DFT results

* Ca6AuN3 (P21/m): r2SCAN energy of formation -0.82 eV per atom
* Sr-Pt-Zn compound SrPt2Zn (R-3m): r2SCAN energy of formation -0.86 eV per atom
* RhTa3S6 (rhodium tantalum sulfide) (P6_322): r2SCAN energy of formation -1.14 eV per atom
* Tl2HgTeSe (P2_1/m): r2SCAN+rVV10 energy of formation -0.32 eV per atom
* La-Pd-Zn-Sn compound La2Pd3ZnSn4 (P-4m2): r2SCAN energy of formation -0.80 eV per atom
* LaYSbAs (R3m): r2SCAN+rVV10 energy of formation -1.62 eV per atom
* Y-Zn-In compound Y3ZnIn2 (P-3m1): r2SCAN energy of formation -0.54 eV per atom
* Rb2U2HfSe6 (rubidium uranium hafnium selenide) (C2/m): r2SCAN+rVV10 energy of formation -1.59 eV per atom
* MnTa3(PO4)6 (P1): r2SCAN+U energy of formation -2.72 eV per atom
* Ti-Au-Ga compound Ti5AuGa4 (P4/mmm): r2SCAN energy of formation -0.51 eV per atom
* Rb2BaHg2S4 (rubidium barium mercury sulfide) (C2/m): r2SCAN+rVV10 energy of formation -1.14 eV per atom
* WIr3 (Pmmn): r2SCAN energy of formation -0.34 eV per atom
* Ti2Co3 (I4/mmm): r2SCAN energy of formation -0.31 eV per atom
* La-Ir-Cu compound La8IrCu2 (C2/m): r2SCAN energy of formation -0.21 eV per atom
* C5H2BrI2N (Pnma): r2SCAN+rVV10 energy of formation 0.20 eV per atom
* ScCu3Si2 (scandium copper silicide) (Immm): r2SCAN energy of formation -0.36 eV per atom
* Ba3In2As4 (barium indium arsenide) (C2/c): r2SCAN+rVV10 energy of formation -1.08 eV per atom
* LaFe3Si2 (P63/mmc): r2SCAN energy of formation -0.46 eV per atom
* C18H14CuN8O8S2 (P-1): r2SCAN+rVV10 energy of formation -0.31 eV per atom
* Li-Mg-Cu compound Li3Mg4Cu (P4/mmm): r2SCAN energy of formation -0.05 eV per atom
* Ra2LaPaO6 (radium lanthanum protactinium oxide) (C2/m): r2SCAN energy of formation -3.51 eV per atom
* Na2USb2S6 (C2/m): r2SCAN+rVV10 energy of formation -1.03 eV per atom
* W-Mn-Co compound WMnCo (Imma): r2SCAN energy of formation 0.06 eV per atom
* Zn6O(BO3)3(OH) (R3c): r2SCAN energy of formation -1.95 eV per atom